Calculated properties

rutile germanium oxide, Rh incorporated on the Ge sublattice, charge +1, spin 1, about D2h symmetry, nucleus: Ge with 6 O at 1.85 to 1.91 Å, 2.93 Å from the atom with the most spin, mean of 2 alike; PBEsol on HSE06 geometries; quadrupole coupling eQVzz/h of ⁷³Ge 18.2 MHz; net spin on the atom (in its Voronoi cell) -0.003 electrons
4H-silicon carbide, O incorporated on the C sublattice complexed with Ge incorporated on the Si sublattice, 4H polytype, charge +1, spin 1/2, on the hexagonal site of C and the quasi-cubic site of Si, about Cs symmetry, nucleus: Ge with 3 C at 1.93 Å, part of the defect and with the most spin; DD-PBE0 on HSE06 geometries; quadrupole coupling eQVzz/h of ⁷³Ge -34.9 MHz; net spin on the atom (in its Voronoi cell) 0.410 electrons
2H-aluminum nitride, O incorporated on the N sublattice complexed with Ge incorporated on the Al sublattice, charge +1, spin 1/2, about Cs symmetry, nucleus: Ge with 3 N at 1.89 to 1.90 Å, part of the defect and with the most spin; HSE (remark: this charge is never the stable one); quadrupole coupling eQVzz/h of ⁷³Ge -7.90 MHz; field-gradient asymmetry η 0.15; net spin on the atom (in its Voronoi cell) 0.437 electrons; net s spin on the atom (in its PAW sphere) 0.156 electrons; net p spin on the atom (in its PAW sphere) 0.186 electrons; net d spin on the atom (in its PAW sphere) 0.001 electrons